With DFT-r2SCAN, we obtain for a (101)-oriented TaW6 surface (space group I4/mmm, no. 139) (d_slab = 9.4 Å) a theoretical band gap of 0.00 eV.
With DFT-r2SCAN, we obtain for a Ti dopant on a Ga site (Ti(Ga)) in Ga3VO7 (space group R3m, no. 160) (sublattice concentration 1/9) a substitutional energy of -2.95 eV.